Simulation summary

IrPdSi2 (Pmn21), (010) surface, 10.8 Å film | PET-OMat-S (machine-learned potential) | surface energy γ: 1.9 J/m^2
CdHgAsI (R3m, no. 160) | MACE-MPA-0 (machine-learned potential) (remark: doubtful: the cell is unstable against strain in DFT) | stiffness matrix element C11: 34.89 GPa | stiffness matrix element C12: 22.06 GPa | stiffness matrix element C13: 3.50 GPa | stiffness matrix element C33: 22.24 GPa | stiffness matrix element C44: -18.83 GPa
GeSc2SeTe3 (Imm2), (100) surface, 8.7 Å film | SevenNet-l3i5 (machine-learned potential) | surface energy γ: 0.2 J/m^2
Sc₂InN₃ (I4/mmm, no. 139) | GGA-PBE | polycrystalline shear modulus in the Voigt-Reuss-Hill approximation: 122.1 GPa | Young's modulus (Voigt–Reuss–Hill average): 299.8 GPa | stiffness matrix element C11: 373.1 GPa | stiffness matrix element C12: 68.41 GPa | stiffness matrix element C13: 117.1 GPa | stiffness matrix element C33: 298.2 GPa
TiSiO₄ (F-43m, no. 216), V_O (q = 0) center, 24-atom cell | GGA-PBEsol | calculated largest energy gap near the Fermi level: 2.521 eV | calculated E_LUMO − E_HOMO: 2.521 eV
Na₂BaNBr (P4/mmm, no. 123) | PBE+D3 | density of states within about 0.4 eV of the Fermi energy: 0.247 states/eV per atom
Ag (Fm-3m), (001) surface, 10.3 Å film | r²SCAN | surface energy γ: 1.0 J/m^2 [experiment: Ag (Fm-3m): mean surface energy = 1.12 J/m² (solid at melting point)]
TaAs (I4₁md, no. 109), (110) surface plane, 7.3 Å film | PBEsol+SOC | work function Φ: 4.3 eV